Calculated properties

When the reaction Ru(cymene)(chd)* → Ru(cyclo[C(CH(CH2)(CH3))CHCHC(CH3)CHCH])(chd)* + H* on Ru(10-15) precovered with 5.9 CO per nm² (1.69 nm² cell, chd: 1,3-cyclohexadiene, cymene: p-cymene) is calculated with harmonic transition-state theory on rev-vdW-DF2 (remark: this method missed its lab check on clean surfaces' barriers; any barrier to entering the layer is left out; may be too fast, as any rise to the separated fragments isn't counted), the log10 of the reaction probability per collision from the gas (300 °C, if the layer doesn't block it) is 0.0. We ran harmonic transition-state theory on rev-vdW-DF2 on the surface reaction SiH$_3$N(CH$_3$)$_2$(a) → N(CH$_3$)$_2$(a) + SiH$_3$(a) on Si-terminated Mo$_3$Si(110) with Mo preadsorbed at 17.7 atoms nm⁻² (surface cell area 1.35 nm²) (remark: this method missed its lab check on clean surfaces' barriers; may be too fast, as any rise to the separated fragments isn't counted; further bonds break past the saddle) and found that its log10 of the reaction probability per collision from the gas (300 °C) is 0.0. We ran harmonic transition-state theory on RPBE//rev-vdW-DF2 on N$_2$H$_4$* dissociation to 2 NH$_2$* on Rh(211) with 1.7 ethylcyclopentadienyl (EtCp) per nm² (surface cell area 1.78 nm²) (remark: any barrier to entering the layer is left out) and found that its log10 of the reaction probability per collision from the gas (300 °C, if the layer doesn't block it) is -0.3. When the reaction Ir(hfac)(CO)2* → Ir(CF3C(O)CC(CF3)O)(CO)2* + H* on Ir(211) precovered with 4.4 Al per nm² (1.82 nm² cell, hfac: hexafluoroacetylacetonate) is calculated with harmonic transition-state theory on RPBE//rev-vdW-DF2 (remark: the barrier may be too high, as the path starts above the reactants' lowest state; may be too fast, as any rise to the separated fragments isn't counted), the log10 of the reaction probability per collision from the gas (300 °C) is 0.0. We ran harmonic transition-state theory on RPBE//rev-vdW-DF2 on the dissociation of adsorbed Ti(CH$_3$CH(CH$_3$)O)4 into Ti(CH$_3$CH(CH$_3$)O)3* plus CH$_3$CH(CH$_3$)O* on C54-structured TiSi$_2$(111), Si-terminated, preloaded with 7.7 Cl per square nanometre (surface cell area 1.82 nm²) (remark: the surface itself rearranges; the layer rearranges into a higher form than its reference, and a lower one may exist; may include a further rebuilding of the surface; any barrier to entering the layer is left out; may be too fast, as any rise to the separated fragments isn't counted) and found that its log10 of the reaction probability per collision from the gas (300 °C, if the layer doesn't block it) is -45.4. We ran harmonic transition-state theory on optB88-vdW//rev-vdW-DF2 on the reaction AlH3(N(CH3)3)* → AlH3* + N(CH3)3* on Al-terminated γ-TiAl(110) precovered with 8.8 CH3 per nm² (surface cell area 1.37 nm²) (remark: the same calculation in rev-vdW-DF2 missed its lab check on clean surfaces' barriers; the surface itself rearranges; counts from the reactant's rearranged layer; the search may have missed a lower arrangement of the layer; may include a further rebuilding of the surface; the layer is metastable; only an estimate, as no saddle converged; may be too fast, as any rise to the separated fragments isn't counted) and found that its log10 of the reaction probability per collision from the gas (300 °C, if the layer doesn't block it) is 0.0. We ran harmonic transition-state theory on r2SCAN+rVV10//rev-vdW-DF2 on the reaction Mo((CH3)3CN)2Cl2* → Mo((CH3)3CN)Cl2* + (CH3)3CN* on Mo(110) precovered with 2.3 (CH3)3CN per nm² (surface cell area 1.75 nm²) (remark: the same calculation in rev-vdW-DF2 missed its lab check on clean surfaces' barriers; the barrier may be too high, as the path starts above the reactants' lowest state; may be too fast, as any rise to the separated fragments isn't counted) and found that its log10 of the reaction probability per collision from the gas (300 °C, if the layer doesn't block it) is 0.0. When the splitting of surface-bound AlCl3 into adsorbed AlCl2 and one chlorine adatom on the aluminum-terminated (110) face of Al3Ti precovered with 17.9 titanium atoms per square nanometer (periodic surface cell of 1.4 square nanometres) is calculated with harmonic transition-state theory on r2SCAN+rVV10//rev-vdW-DF2 (remark: the same calculation in rev-vdW-DF2 missed its lab check on clean surfaces' barriers; the surface itself rearranges; the program warned about an electronic state; may be too fast, as any rise to the separated fragments isn't counted), the log10 of the reaction probability per collision from the gas (300 °C) is 0.0. When Al(CH$_3$)$_2$Cl* → Al(CH$_3$)$_2$* + Cl* on F-precovered, Al-terminated RuAl(100) (13.0 F/nm²) (surface cell area 1.07 nm²) is calculated with harmonic transition-state theory on r2SCAN+rVV10//rev-vdW-DF2 (remark: the same calculation in rev-vdW-DF2 missed its lab check on clean surfaces' barriers; the layer rearranges into a higher form than its reference, and a lower one may exist; any barrier to entering the layer is left out; may be too fast, as any rise to the separated fragments isn't counted), the log10 of the reaction probability per collision from the gas (300 °C, if the layer doesn't block it) is 0.0. When the surface reaction Nb(CH$_3$)$_3$Cl$_2$(ad) → Nb(CH$_3$)$_2$Cl$_2$(ad) + CH$_3$(ad) on Si-terminated NbSi$_2$(10$\bar{1}$2) after deposition of 13.7 Si atoms/nm² (surface cell area 1.53 nm²) is calculated with harmonic transition-state theory on RPBE//rev-vdW-DF2 (remark: the layer has a lower arrangement that the search missed; the barrier may be too high, as the path starts above the reactants' lowest state; may be too fast, as any rise to the separated fragments isn't counted), the log10 of the reaction probability per collision from the gas (300 °C) is -19.0. We ran harmonic transition-state theory on optB88-vdW//rev-vdW-DF2 on WF$_6$(ads) → WF$_5$(ads) + F(ads) on WSi$_2$(112) (tetragonal, Si termination, H precoverage 7.2 nm⁻²) (surface cell area 1.24 nm²) (remark: the same calculation in rev-vdW-DF2 missed its lab check on clean surfaces' barriers; the layer rearranges into a higher form than its reference, and a lower one may exist; any barrier to entering the layer is left out; only an estimate, as no saddle converged; may be too fast, as any rise to the separated fragments isn't counted) and found that its log10 of the reaction probability per collision from the gas (300 °C, if the layer doesn't block it) is -1.0. We ran harmonic transition-state theory on rev-vdW-DF2 on Mo(PF$_3$)$_6$* dissociation to Mo(PF$_3$)$_5$* and PF$_3$* on the silicon-terminated hexagonal MoSi$_2$(10$\bar{1}$1) surface (remark: this method missed its lab check on barriers) and found that its log10 of the reaction probability per collision from the gas (300 °C) is -12.1. When the reaction Co(iPr-amd)2* → Co(CH3CH(CH3)NC(CH3)NC(CH3)CH3)(iPr-amd)* + H* on Co/Si-terminated CoSi(100) precovered with 10.2 H per nm² (1.56 nm² cell, iPr-amd: N,N'-diisopropylacetamidinate) is calculated with harmonic transition-state theory on rev-vdW-DF2 (remark: this method missed its lab check on clean surfaces' barriers; the barrier may be far too high, as the path may not begin at the reactant's lowest pose; may be too fast, as any rise to the separated fragments isn't counted), the log10 of the reaction probability per collision from the gas (300 °C, if the layer doesn't block it) is 0.0.